Q: What does r2SCAN give for Pd2CuIn (I4/mmm)?
A: The D(E) averaged from about 0.4 eV below to about 0.4 eV above E_F is 0.267 states/eV per atom.

Q: What does PBEsol give for Re substituting for Mn in quadruple perovskite CaCu3Mn4O12 (Im-3) (1 in 8) (remark: doubtful: the moment doesn't fit the electron count, so bands are partly filled on this k-mesh)?
A: The D(E) averaged from about 0.4 eV below to about 0.4 eV above E_F is 0.284 states/eV per atom, the spin polarization P close to the Fermi level is 22.22 %, the total magnetic moment per cell is 16.77 Bohr magnetons and the largest single-site spin moment (m_max) is 2.357 Bohr magnetons.

Q: What does optB88-vdW give for a (1 0 0)-oriented Pb3Sn2S4Se surface (I4mm) (8.3 Å film) (remark: doubtful: it includes the strain energy of another functional's geometry)?
A: The γ_surf is 0.37 J m⁻².

Q: What does HSE06 give for the neutral Ga vacancy (VGa) (site 1 of 6) in InGa6As7 (R3m) (42-atom cell, from the pure elements) (remark: doubtful: it includes the strain energy of another functional's geometry)?
A: The formation enthalpy is 4.14 eV.

Q: What does HSE06 give for the neutral Si self-interstitial (Si_{i}) in CuRhSiS4 (Imma) (56-atom cell)?
A: The calculated max. energy gap near E_F is 0.893 eV and the calculated energy gap between occupied and unoccupied states is 0.752 eV.

Task: estimate the vdW-DF-C09 result for Sn2TiS4TeSe (Cm).
Answer: D(E) averaged from about 0.4 eV below to about 0.4 eV above E_F 0.230 states/eV per atom

Task: estimate the PBEsol result for a neutral Al-on-As antisite defect (AlAs) (site 4 of 5) in Ga2Al2BAs5 (Cm) (30-atom cell, from the pure elements).
Answer: formation enthalpy 2.69 eV

Task: estimate the r2SCAN result for FePt4Ni7 (P-1).
Answer: heat of formation -0.13 eV atom⁻¹

Q: What does r2SCAN give for the (100) surface of Li2TlAsS4 (I-42m) (9.9 Å film)?
A: The γ_surf is 0.30 J m⁻².

Task: estimate the HSE06 result for Cu4CoSnSiS7 (P1) (remark: not the ground state).
Answer: V/N 19.0 Å³ per atom

Q: What does PBEsol give for the neutral O vacancy (VO) (next to 2 Fe) in Ba2FeTaO6 (P4/mmm) (30-atom cell, from the pure elements) (remark: not the ground state)?
A: The formation enthalpy is 3.62 eV.

Q: What does PBEsol give for Sr2CoNbO6 (Fm-3m)?
A: The calculated max. energy gap near E_F is 0.686 eV and the calculated energy gap between occupied and unoccupied states is 0.686 eV.

Task: estimate the LDA result for As substituting for S in Li6S2Se (C2/m) (1 in 8).
Answer: total magnetic moment per cell 1 Bohr magnetons and largest single-site spin moment (m_max) 0.494 Bohr magnetons

Q: What does PBEsol give for a (11-20)-oriented Mn2SnF6 surface (P-31m) (11.1 Å film)?
A: The γ_surf is 0.28 J m⁻².

Q: What does PBEsol give for gamma-ZrH (P42/mmc)?
A: The D(E) averaged from about 0.4 eV below to about 0.4 eV above E_F is 0.561 states/eV per atom.

Task: estimate the r2SCAN result for a substitutional Zr impurity at the Y site (ZrY) in Y2RuAgC (P4/mmm) (1 in 12).
Answer: substitution energy 0.35 eV